Computed values

AlLa3O6 in Cmc2_1, orthorhombic, hydrogen interstitial by HSE06 → charge-state transition level (+/−) referenced to the VBM 3.74 eV, charge-state transition level (+/−) under the CBM 2.06 eV
molybdenite (molybdenum disulphide) in P6_3/mmc, hexagonal, molybdenum monovacancy next to substitutional tungsten on the molybdenum site by r2SCAN → charge-state transition level (0/−) referenced to the VBM 0.04 eV, charge-state transition level (−/2−) referenced to the VBM 0.52 eV
Bi2BaB4O10 in P2_1/c, monoclinic, oxygen monovacancy, crystallographic site 4e, x/a = 0.44, y/b = 0.12, z/c = 0.41 by HSE06 (remark: further charges may be stable) → charge-state transition level (2+/+) referenced to the VBM 2.65 eV, charge-state transition level (2+/+) under the CBM 2.05 eV, charge-state transition level (+/0) referenced to the VBM 2.74 eV, charge-state transition level (+/0) under the CBM 1.96 eV
C in Fd-3m, B on C's site next to B on C's site by HSE06 → charge-state transition level (0/−) referenced to the VBM 1.35 eV, charge-state transition level (0/−) under the CBM 3.96 eV, charge-state transition level (−/2−) referenced to the VBM 2.73 eV, charge-state transition level (−/2−) under the CBM 2.57 eV
luzonite Ga3AlAs4 in P-43m, Si on Al's site by HSE06 → charge-state transition level (+/0) referenced to the VBM 1.66 eV, charge-state transition level (+/0) under the CBM 0.00 eV
MgSO4 (magnesium sulphate) in Pnma, orthorhombic, substitutional fluorine on the oxygen site, 4c site (0.12, 0.25, 0.77) by HSE06 → charge-state transition level (+/−) referenced to the VBM 3.68 eV, charge-state transition level (+/−) under the CBM 4.16 eV
Sr3P6O6N8 in P-3, trigonal, substitutional manganese on the strontium site, 2d site at (1/3, 2/3, 0.12) by HSE06 → charge-state transition level (0/2−) referenced to the VBM 4.61 eV, charge-state transition level (0/2−) under the CBM 1.40 eV, charge-state transition level (2−/3−) referenced to the VBM 5.66 eV, charge-state transition level (2−/3−) under the CBM 0.35 eV
rutile stannic oxide, substitutional antimony on the tin site next to substitutional nitrogen on the oxygen site by r2SCAN (remark: N_O–Sb_Sn(+6) may not be converged; the host may rearrange around N_O–Sb_Sn(+6)) → charge-state transition level (6+/+) referenced to the VBM -0.44 eV
AlLiK2P2 in Ibam, orthorhombic, hydrogen interstitial by HSE06 → charge-state transition level (+/−) referenced to the VBM 1.44 eV, charge-state transition level (+/−) under the CBM 1.20 eV
C13H20N2O (prilocaine) in P-1, triclinic, oxygen monovacancy by HSE06 → charge-state transition level (+/0) referenced to the VBM 0.63 eV, charge-state transition level (+/0) under the CBM 4.66 eV, charge-state transition level (0/−) referenced to the VBM 3.30 eV, charge-state transition level (0/−) under the CBM 1.99 eV
ZnTe (zinc telluride) in P6_3mc, hexagonal, tellurium-on-zinc antisite defect, Wyckoff site 2b, x = 1/3, y = 2/3, z = 0.75 by HSE06 → charge-state transition level (2+/+) referenced to the VBM 0.16 eV, charge-state transition level (2+/+) under the CBM 2.17 eV, charge-state transition level (+/0) referenced to the VBM 0.42 eV, charge-state transition level (+/0) under the CBM 1.91 eV, charge-state transition level (0/2−) referenced to the VBM 1.51 eV, charge-state transition level (0/2−) under the CBM 0.82 eV
GaCuSr2O3S in P4/nmm, tetragonal, substitutional magnesium on the gallium site by HSE06 → charge-state transition level (0/−) referenced to the VBM 0.10 eV, charge-state transition level (0/−) under the CBM 1.96 eV